Formula & Symmetry & Case & Theory & Remark & Result \\
\hline
SiMe2Cl2 adsorbed on fluorinated monoclinic HfO2(-111), with 18.3 F per nm² & - & coverage 0.76 per nm², intact & RPBE-D3//r2SCAN+rVV10 & not checked against measurements; the surface is metastable, as it has a lower form & binding energy to the surface (negative if bound) -0.37 eV \\
gas-phase reaction Si(OH)(OMe)3 → Si(OH)(OMe)2 + OMe & - & - & ωB97M-V//PBE0-D3(BJ) & not checked against measurements & DH_298 (bond dissociation enthalpy) 518.9 kJ/mol; Gibbs free energy of reaction at 298 K and 1 bar 465 kJ/mol; Gibbs free energy of reaction at 500 K and 1 bar 426 kJ/mol; Gibbs free energy of reaction at 700 K and 1 bar 388 kJ/mol \\
amorphous mixed oxide of indium, gallium and zinc in the atomic proportions 1:4:1 & - & Zn atom (neighbours O at 1.86, 1.93 and 2.20 Å; nearest metal Ga at 2.62 Å; 1.65 Å from the defect) with the most spin in its sphere at an O vacancy (charge +1; the missing O was bonded to 1 Ga and 2 Zn; nearest metals Zn at 1.6 Å, Ga at 2.0 Å, Zn at 2.2 Å, Ga at 3.2 Å and In at 3.6 Å) & DFT-r2SCAN & a learned potential made the glass; this form is never the stable one in HSE06 & site-projected s spin magnetisation (PAW sphere) 0.075 electrons; on-site p spin magnetisation within the PAW radius 0.072 electrons; d component of the site-projected spin magnetisation (PAW sphere) 0.006 electrons \\
amorphous mixed oxide of indium, gallium and zinc in the atomic proportions 1:3:6 & - & O atom (bonded to 1 Ga and 3 Zn at 1.84 to 2.04 Å), undefected host, quenched structure no. 1 & HSE06 on r2SCAN geometries & such values missed their lab check; a learned potential made the glass & ¹⁷O quadrupole coupling constant (C_Q) -2.42 MHz \\
freestanding 6-cation-layer (-201) slab cleaved from bulk C2/m β-Ga2O3 & - & indexed on a 12.2 × 3.0 × 5.8 Å cell, 2×1 cell, with 1 × (O replaced by 2 F) on each face per 45 Å² cell & r2SCAN+rVV10 & not checked against measurements & CN_eff (cation layer 1 from the surface, two-face average) 4.6; CN_eff (cation layer 2 from the surface, two-face average) 4.9; CN_eff (cation layer 3 from the surface, two-face average) 4.9 \\
the gas-phase reaction SiH2I2 + NH3 → SiH2I(NH2) + HI & - & - & r2SCAN-D4//PBE0-D3(BJ) & - & enthalpy change of the reaction at 298 K 16.1 kJ/mol \\
low quartz (SiO2) & - & F_O-Ge_Si associate, charge -1, atom: Si with 3 O at 1.65 to 1.70 Å, 1 F at 1.69 Å and 1 Ge at 2.50 Å, 1.3 Å from the defect & PBEsol ΔSCF on r2SCAN geometries & such values missed their lab check; the frozen core may make Si's shifts 10 to 20% too large & Si 2p core-electron binding energy shift (ΔCEBE) relative to the pristine lattice -1.28 eV \\
single gas-phase pair of neutral O and Bi atoms & - & lowest state found, E(AB) − E(A) − E(B) & scalar-relativistic LDA & not checked against measurements; lacks spin-orbit coupling, which matters here & interatomic potential energy U(r) at r = 1.5 Å 0.178 eV; interatomic potential energy U(r) at r = 1.6 Å -2.821 eV; interatomic potential energy U(r) at r = 1.8 Å -5.211 eV \\
rhombohedral Ni3C & - & at the r2SCAN equilibrium geometry & LAK & - & Sharvin conductance per unit area through the (0001) plane 0.757 ×10¹⁵ S/m²; Sharvin conductance per unit area through the (10-10) plane 0.632 ×10¹⁵ S/m²; Sharvin conductance per unit area through the (11-20) plane 0.628 ×10¹⁵ S/m²; Sharvin conductance per unit area through the (10-11) plane 0.664 ×10¹⁵ S/m² \\
hydroxylated (-111) surface of monoclinic ZrO2, with 4.5 bridging OH groups per nm² & - & reaction Hf(NEtMe)4 → Hf(NEtMe)3* + NEtMe* (with further changes of bonds; Hf(NEtMe)4 = tetrakis(ethylmethylamido)hafnium), supercell area of 1.33 nm² & rev-vdW-DF2//r2SCAN+rVV10 & not checked against measurements; other bonds change too & ΔEr for forming the adsorbed products from the non-interacting reactants, with the surface annealed -3.85 eV \\
the gas-phase dissociation Al(O)Me⁻ → AlMe + O⁻ & - & - & ωB97M-V//ωB97X-D3(BJ) & not checked against measurements & ΔE of dissociation at 0 K 4.41 eV \\
single gas-phase pair of neutral C and S atoms & - & lowest-energy state found, zero impact parameter, as a function of c.m. collision energy & scalar-relativistic CCSD(T) & not checked against measurements & r_min at 1000 eV 0.3023 angstrom \\
perovskite-type SrTiO3 with 1 Sr atom and 1 O atom removed from a cell of 4 formula units & - & stress-free P1 structure, lowest-energy arrangement identified & r2SCAN+rVV10 & not checked against measurements & proportion of the valence band edge derived from oxygen states 0.97; Ti-projected weight of the conduction band edge 0.94 \\
bare Co(0001) & - & C atom (in C8H10O2Ru; bonded to 3 C and Ru; one of 2 alike) of the adsorbed product of the step Ru(dmbd)(CO)3 → Ru(dmbd)(CO)2* + CO* (dmbd = 2,3-dimethylbutadiene), coverage 1.19 per nm² & r2SCAN on r2SCAN+rVV10 geometries & the product may have lower forms; a charge-transfer final state, so the main line may lie higher & Bader charge on C in the core-hole state, including the charge of the hole -1.21 e; Bader electrons gained by the adsorbate upon core-hole creation (overestimates the charge transfer) 0.88 \\
gas-phase dissociative electron attachment e⁻ + GeCl(OMe) → Ge(OMe) + Cl⁻ & - & - & r2SCAN-D4//ωB97X-D3(BJ) & not checked against measurements & thermochemical threshold Eth(0 K) 0.76 eV \\
F⁻ attack on the germanium model cluster Ge(GeH3)2(OH)-GeH3 with Ge–Ge bond rupture in aqueous solution & - & adduct-free direct pathway, 1 M etchant, 3 added explicit waters & ωB97M-V/C-PCM//B3LYP-D4 & this method missed its lab check; no saddle was found, so a constrained structure stands in for it & relative Gibbs free energy of TS1 (Ge-F bond making, Ge-Ge bond breaking, 25 °C, separated reactants = 0) 105.1 kJ/mol \\
Si(100)-(2×1), with one H on each dimer atom & - & band of the symmetric Mo-O stretch of O bonded to Mo (one mode per cell) at the reacting site after the step Si-H* + MoO2Cl2 → Si-MoO2Cl* + HCl, 1.2 nm² cell & r2SCAN+rVV10 & the product may have lower forms & harmonic vibrational frequency 1009 1/cm; harmonic freq. (deuterated, H → D) 1009 1/cm \\
the gas-phase dissociative ionization e⁻ + InH2(AsH3) → InH2 + AsH3⁺ + 2 e⁻ & - & - & r2SCAN-D4//ωB97X-D3(BJ) & not checked against measurements & thermochemical threshold Eth(0 K) 10.01 eV \\
Ru(0001), with a quarter layer of O in hcp hollows (2×2) & - & reaction MoF6 → MoF5* + F*, 1.01 nm² cell, gas at 10 Pa & transition-state theory on r2SCAN+rVV10 & this method missed its lab check on sticking probabilities; a structure isn't fully relaxed & log10 kr (reverse reaction, kr in s⁻¹) at 250 °C 4.9 \\
clean TiN(100) surface & - & reaction CF3C2H4SH → C3H4F3S* + H* (by S-H scission, with the H going to the surface's N), at a gas pressure of 10 Pa, in a 1.16 nm² simulation cell & transition-state theory on r2SCAN+rVV10 & this method missed its lab check on sticking probabilities; with estimated vibrations & log10(A / s⁻¹) for the reaction from the adsorbed state at 250 °C 13.2; base-10 logarithm of the unimolecular rate constant from the adsorbed state in s⁻¹ at 250 °C 12.7 \\
gas-phase addition of NH3 to OsO4 to form OsO2(NH2O)(OH) & - & - & ωB97X-D3(BJ) & - & q_Hirshfeld(Os) in the product 0.74 e; q_Hirshfeld(N) in the product -0.16 e \\
adsorbed N atom on NH-precovered Ir(111), NH precoverage 7.8 × 10¹⁴ cm⁻² & - & A = 1.03 nm² & RPBE//rev-vdW-DF2 & the same calculation in rev-vdW-DF2 missed its lab check on clean surfaces & formation energy relative to NH3(g) and H2(g) 1.88 eV; adsorption energy difference from the bare surface (positive if weaker) 0.97 eV \\
NiAl & Pm-3m & Cr on Ni's site at the antiphase boundary on (110), with a shift of 1/2[1-11], after sliding sideways from the ideal structure & RPBE on r2SCAN geometries & not checked against measurements & ΔE_seg (site adjacent to the fault plane, nearest position, negative = segregation favored) -0.104 eV \\
amorphous InGaZnO4 quenched at 3 K/ps & - & Ga atom (bonded to 4 O; 3.98 Å from the defect) at an O vacancy (charge 0; the missing O was bonded to 2 Ga and 1 Zn; nearest metals Ga at 1.4 Å, Zn at 1.4 Å, Ga at 2.1 Å, Zn at 3.5 Å and Zn at 3.6 Å) & LAK on r2SCAN geometries & such values missed their lab check; a learned potential made the glass & ⁷¹Ga quadrupolar coupling constant C_Q -8.7 MHz \\
bare molybdenum (110) substrate & - & band of the wag of NH2 bonded to two Mo (one mode per cell) at the reacting site after the step NH3 → NH2* + H* (NH3 dissociates at a bond to H), simulation cell of 1.1 nm² & rev-vdW-DF2 & such values missed their lab check in r2SCAN+rVV10; the product may have lower forms & harmonic vibrational frequency 693 1/cm \\
t-phase Hf0.5Zr0.5O2 (space group P42/nmc) with 9.38 cation% Ti & - & stress-free, Zr15Hf14Ti3O64 SQS supercell, one configuration & DFT-PBEsol & the same calculation in r2SCAN+rVV10 missed its lab check & total energy difference with respect to the polar Pca2_1 polymorph 26.4 meV per formula unit \\
alpha-Si3N4 & - & point defect Gd_Si, Wyckoff 6c, CN = 4 (N), d_avg = 1.74 Å & DFT-r2SCAN & - & minimum Gd–N interatomic distance in charge state +1 2.20 angstrom; off-center displacement of Gd (charge state +1) 2.02 angstrom; minimum Gd–N interatomic distance in charge state -1 2.12 angstrom; off-center displacement of Gd (charge state -1) 0.20 angstrom \\
gas-phase reaction SiPh(OMe)3 + H2O → Si(OH)(OMe)3 + C6H6 & - & - & transition-state theory on ωB97M(2)//PBE0-D3(BJ) & not checked against measurements; the barrier from the reactants' complex may be much higher & log10 of the pseudo-first-order rate constant in s⁻¹ at 100 Pa of co-reactant and 200 °C -16.0; log10 of the pseudo-first-order rate constant in s⁻¹ at 100 Pa of co-reactant and 300 °C -12.9; log10 of the pseudo-first-order rate constant in s⁻¹ at 100 Pa of co-reactant and 400 °C -10.7 \\
an extra Be atom in hydrogenated amorphous silicon carbonitride (SiCN:H) with 39% H & - & charge 0, mean over cells' lowest sites & DFT-r2SCAN & this method missed its lab check; the glass is a bond-switching model & nearest-neighbor distance of Be 1.42 angstrom \\
c-BAs & - & point defect Si_B, +1 charge state, 1 × 10²⁰ defects per cm³, excluding phonon scattering by free carriers & r2SCAN + T-matrix and Boltzmann transport & this method missed its lab check on dopants that give free carriers & lattice thermal conductivity (T = 300 K, boundary mean free path Λb = 20 nm) 21.2 W/mK; lattice thermal conductivity (T = 300 K, boundary mean free path Λb = 100 nm) 69.4 W/mK; lattice thermal conductivity (T = 300 K, boundary mean free path Λb = 1000 nm) 185 W/mK \\
PtSi & Pnma & single Pt self-diffusion hop by the vacancy mechanism, 2.87 Å hop along (-0.5, 0, 0.12) in fractional coordinates & DFT-PBEsol & not checked against measurements; the crystal distorts easily, so it may depend on the cell & activation barrier for the jump 2.24 eV \\
single gas-phase pair of neutral H and Ge atoms & - & lowest state found, E(AB) − E(A) − E(B) & scalar-relativistic CCSD(T) & not checked against measurements & interatomic potential energy U(r) at r = 1.2 Å -1.032 eV; interatomic potential energy U(r) at r = 1.3 Å -2.044 eV \\